Computed values

S substituting for Sc at the Σ5 (310)[001] symmetric tilt grain boundary in L12 Al3Sc, substituting for Sc 0.9 Å from the boundary plane, one solute atom per 1.06 nm² | DFT (r2SCAN) (remark: not checked against measurements; the solute relaxes over 1 Å off that site) | E$_{seg}$ relative to a substitutional site in bulk Al$_3$Sc (negative if bound): -1.35 eV